First-principles data

r2SCAN+D3(BJ)-ATM run on HfTi4Te10 (P-3m1, no. 164), neutral titanium on the tellurium site (site 4 of 5), supercell size: 45 atoms finished: DOS near E_F (about ±0.4 eV) = 0.587 states/eV per atom
r2SCAN+D3(BJ)-ATM+SOC run on MgSc4In3 (Pmma, no. 51), neutral vacant indium site (site 3 of 3), supercell size: 32 atoms finished: DOS near E_F (about ±0.4 eV) = 0.817 states/eV per atom
HSE12s run on TaMo3S7Te (P3m1, no. 156), neutral vacant molybdenum site (site 1 of 3), supercell size: 36 atoms finished: DOS near E_F (about ±0.4 eV) = 0.268 states/eV per atom
r²SCAN run on LaCu4In (Cmmm, no. 65) finished: DOS near E_F (about ±0.4 eV) = 0.509 states/eV per atom
optB86b-vdW run on Sr2Rh4ZnSn3 (P-4m2, no. 115) finished: DOS near E_F (about ±0.4 eV) = 0.491 states/eV per atom
GGA-PBEsol run on Mg3LaAl8 (P3, no. 143), neutral magnesium on the aluminum site (site 2 of 4), supercell size: 36 atoms finished: DOS near E_F (about ±0.4 eV) = 0.435 states/eV per atom
r²SCAN run on Ti2NbAl9 (Immm, no. 71) finished: DOS near E_F (about ±0.4 eV) = 0.343 states/eV per atom
BEEF-vdW run on Co2NiAg (P4/mmm, no. 123), iron-on-nickel substitution, site fraction 1/8 finished: DOS near E_F (about ±0.4 eV) = 1.222 states/eV per atom, near-E_F spin polarization = -77.37 %, net spin magnetisation per cell = 33.75 μ_B, highest spin magnetic moment among all atomic sites = 2.720 μ_B
mBEEF run on Ba2AuTe2F2 (P-4m2, no. 115), neutral vacant barium site, supercell size: 28 atoms finished: DOS near E_F (about ±0.4 eV) = 0.475 states/eV per atom
GGA-PBEsol run on Ti5NbNi6Ag3 (Cm, no. 8), well-separated dopants finished: DOS near E_F (about ±0.4 eV) = 0.865 states/eV per atom, pair interaction energy E_int (negative values indicate attraction) = 0.004 eV
GGA-PBEsol run on Ti2CSb (R-3m, no. 166), boron-on-carbon substitution, site fraction 1/7 finished: DOS near E_F (about ±0.4 eV) = 0.796 states/eV per atom
rev-vdW-DF2 run on Ca2Pt2Pd2P3 (I-4m2, no. 119), neutral vacant phosphorus site (5-fold site), supercell size: 36 atoms finished: DOS near E_F (about ±0.4 eV) = 0.415 states/eV per atom
vdW-DF2 run on RhAgF6 (R-3), Pb substituting for Ag, 1 in 4 finished: DOS near E_F (about ±0.4 eV) = 0.627 states/eV per atom, near-E_F spin polarization = -51.74 %, net spin magnetisation per cell = 6.981 μ_B, highest spin magnetic moment among all atomic sites = 0.839 μ_B
HSE06 run on HfZrMoIr (F-43m), neutral Ir vacancy, 32-atom cell finished: DOS near E_F (about ±0.4 eV) = 0.651 states/eV per atom
HSE06 run on Cu5Si2S7 (C2, no. 5), neutral sulfur self-interstitial, supercell size: 28 atoms finished: DOS near E_F (about ±0.4 eV) = 0.300 states/eV per atom
r²SCAN run on Ti2Ni9Zn (P4/mmm, no. 123), neutral nickel on the titanium site, supercell size: 48 atoms finished: DOS near E_F (about ±0.4 eV) = 0.685 states/eV per atom, near-E_F spin polarization = -49.97 %, net spin magnetisation per cell = 8.287 μ_B, highest spin magnetic moment among all atomic sites = 0.939 μ_B